Simulation summary

compound & symmetry & system & functional & remark & result & measured \\
\hline
AgCuSn2 & P-3m1 & - & MACE-MPA-0 (machine-learned potential) & - & atomic volume 21.7 Å³ per atom & - \\
tetragonal AgIr & #123 & - & TPSS & - & density of electronic states g(E) within roughly 0.4 eV on either side of the Fermi level 1.189 states/eV per atom; spin polarisation of the electronic states near the Fermi level -14.83 %; largest local magnetic moment (spin contribution) 0.668 μ_B & - \\
L21 TiCu$_{2}$In & - & - & rev-vdW-DF2 & doubtful: it includes the strain energy of another functional's geometry & ΔE$_{f}$ -0.12 eV atom⁻¹ & - \\
θ-TaN & #187 & +0.75% [1$\bar{1}$00] uniaxial strain & PBEsol & - & unit-cell edge length a 2.939 Å; unit-cell parameter c 2.868 Å; crystallographic density D$_{x}$ 15.16 g/cm³; mean NN distance 2.216 Å; d$_{min}$(Ta–first shell) 2.216 Å; distance from Ta to its farthest first-shell neighbor 2.224 Å & TaN (WC type, P-6m2): a = 2.933, c = 2.864 Å (formed under pressure); unstrained TaN (hexagonal, P-62m): density = 14.1 g/cm³ (directly measured, not X-ray density) \\
KH & Fm-3m & - & PBEsol & - & unit-cell edge length a 5.604 Å; crystallographic density D$_{x}$ 1.514 g/cm³; mean NN distance 2.802 Å; average distance from H to its 6 nearest neighbors 2.802 Å & a = 5.7 Å (B1), density = 1.43 g/cm³ (B1) \\
tetragonal TaRe & #129 & - & PBEsol & - & ρ$_{ab}$ (phonon-limited, 300 K) 18.56 μΩ cm; c-axis ρ$_{e}$-ph at room temperature 28.70 μΩ cm; electron-phonon mass enhancement parameter λ 0.565; electron MFP at room temperature 6.846 nm & - \\
CaPb3 & Pm-3m & - & PBEsol & - & compression modulus 44 GPa & - \\
hexagonal ZnTe & #186 & - & PBEsol & - & harmonic mean of the directional hole effective masses 0.225 m0 & ZnTe (zincblende, F-43m): hole mass = 0.65 m_e \\